Compound	System	Theory	Remark	Energy barrier from the adsorbed state [eV]
(110)-oriented MgF$_2$ surface	ligand transfer F* + AlCl(CH3)2 → CH3* + AlFCl(CH3), which hands CH3 to a top Mg atom (originally bonded to 5 F; already with 1 CH3 in place of as many F), lateral cell area of 1.58 nm²	HSE06-D3(BJ)//r2SCAN+rVV10	r2SCAN+rVV10 missed its lab check on barriers; no saddle was found; the ligand ends on another atom	3.02